DFT results

Formula, Symmetry, Method, Volume [Å³ per atom]
CoMg7Zn, P-6, PET-OMat-S (machine-learned potential), 19.7